Simulation summary

Fe4 Ti1 V1 (space group F-43m) | r²SCAN | volume: 12.9 Å³ per atom
Cu2CoF6 (space group C2/m) | r2SCAN+U | volume: 12.1 Å³ per atom